Simulation summary

r2SCAN + one-dimensional multiphonon theory with HSE06 coupling run on beta-Si3N4 in P63/m, Rh on Si's site, net spin 1 μB at charge -2 and 0 μB at charge -3, in a metastable form at charge -2 (remark: one charge is never the lowest (negative U); the spin is unsure; a lower electronic state was found; the carrier changes its orbital on the way; one vibration describes it poorly; the repulsion is overstated; such values missed their lab check badly, and real capture can be far faster) finished: direct multiphonon capture cross-section at 300 K (electron capture at charge -2) = 5.2e-18 cm²